Simulation summary

Formula & Space group & System & Method & Remark & Result \\
\hline
CaCuF$_{6}$ & C2/m & - & DFT (r2SCAN) & doubtful: it includes the strain energy of another functional's geometry & heat of formation -2.3 eV atom⁻¹ \\
C5H6N4S & P21 & - & r²SCAN+D3(BJ) & - & directionally averaged hole effective mass (harmonic mean) 3.673 mₑ \\
SrRh$_{6}$Sn$_{3}$P & P$\bar{6}$m2 & - & PET-OMAD-S (machine-learned potential) & - & C$_{44}$ 83.02 GPa; Voigt-Reuss-Hill Poisson ratio ν$_{VRH}$ 0.316; speed of sound (longitudinal, polycrystalline) 4.962 km/s; polycrystalline transverse sound velocity 2.574 km/s; θ$_{D}$ from the mean sound velocity 333.4 K \\
NbW$_{3}$Se$_{6}$Te$_{2}$ & P$\bar{6}$m2 & uniaxial strain ε = +1.6% along [1$\bar{1}$00] & r²SCAN+D3(BJ) & - & length of lattice vector a 3.388 Å; c-axis lattice parameter 26.93 Å; volumetric mass density 8.618 g/cm^3; average nearest-neighbor distance 2.596 Å; shortest Se–neighbor distance in the first coordination shell 2.539 Å; longest Se bond length in the first coordination shell 2.556 Å \\
TiSe$_{2}$ & P6$_{3}$/mmc & - & TM & doubtful: it includes the strain energy of another functional's geometry & relative energy vs. the R$\bar{3}$m polymorph 120.7 meV per atom \\
Pt$_{5}$Au & Cmmm & - & BEEF-vdW & - & atomic volume 16 Å3/atom \\
Ag$_{3}$BiSe$_{4}$ & Pc & - & SOGGA & - & DOS within ~0.4 eV of E$_{F}$ 0.600 states/eV per atom \\
K$_{3}$Li$_{2}$Nb$_{5}$O$_{15}$ & P4/mbm & (110) plane strained biaxially by -1.5% & DFT (PBEsol) & - & electron effective mass 0.50 mₑ \\